Calculated properties

| Formula | Symmetry | System | Method | Remark | Result | expt. |
|---|---|---|---|---|---|---|
| HfPtGa | P-62c | tin-on-gallium substitution (SnGa), site fraction 1/12 | OFR2 | doubtful: it includes the strain energy of another functional's geometry | energy of substitution 0.54 eV | - |
| PtCuAl | - | (110) thin film, with a thickness of about 8 Å | PBEsol | - | unit-cell edge length a 4.098 Å; length of lattice vector b 5.796 Å; average nearest-neighbor distance ⟨dNN⟩ 2.457 Å; out-of-plane distance between the outermost atoms 6.202 Å | - |
| rock-salt ZrN | Fm-3m | Li substituting for Zr, 12.5% Li | HSE06 | - | density of states within about 0.4 eV of the Fermi energy 0.210 states/eV per atom | - |
| ScRu2Bi | Fm-3m | (110) surface, 9.1 Å thick layer | LDA | - | work function 4.03 eV | - |
| Zr3AlN | Cmcm | hafnium-on-zirconium substitution (HfZr) (14-fold site), site fraction 1/18 | optB88-vdW | doubtful: it includes the strain energy of another functional's geometry | energy of substitution 0.01 eV | - |
| In3AlNP3 | R3m | neutral aluminum vacancy (VAl) (site 2 of 2), 48 atoms per supercell | LDA | - | theoretical energy gap between occupied and unoccupied states 0.000 eV | - |
| TaPt2Si3 | - | (010) thin film, approximately 9 Å thick, indexed in the ordered unit cell, with Hf on the outermost Ta sites | r2SCAN | - | theoretical energy gap 0.00 eV | - |
| Cs3KRb2S6 | Imm2 | - | MACE-MPA-0 (machine-learned potential) | - | mean atomic volume 40.6 Å³ per atom | - |
| HgCr2Se4 | I41/amd | silver-on-mercury substitution (AgHg), site fraction 1/4 | PET-OMat-S (machine-learned potential) | - | energy of substitution 0.03 eV | - |
| LaInO3 | P21/m | (010) surface, 4.1 Å film | r2SCAN+SOC | - | electron affinity (EA) 2.42 eV | - |
| Pd3In | Pm-3m | Bi substituting for In, 1 in 8 | HSE06 | - | density of states within about 0.4 eV of the Fermi energy 0.491 states/eV per atom | - |
| Bi2Te2Se | P21/m | (010) surface, 8.7 Å thick layer | LDA | doubtful: the cells may differ in a second way, such as a distortion that only some of them made, so their differences needn't come from the stated change | theoretical energy gap 0.48 eV | Bi2Te2Se (R-3m): band gap 0.3 eV (n-type) |
| MgCo2BiO6 | R3 | - | r2SCAN | - | density of states within about 0.4 eV of the Fermi energy 0.255 states/eV per atom | - |
| ScPtGa | Pnma | - | r2SCAN | - | density of states within about 0.4 eV of the Fermi energy 0.447 states/eV per atom | - |
| D019 WIr3 | - | (10-11) surface, 16.1 Å thick layer | PBEsol | - | density of states within about 0.2 eV of the Fermi energy 0.734 states/eV per atom | - |
| orthorhombic LaTaO4 | - | iridium-on-tantalum substitution (IrTa), site fraction 1/4 | vdW-DF2 | - | net magnetic moment of the simulation cell (spin only) 2 μ_B; highest spin moment of any atom 1.071 μ_B | - |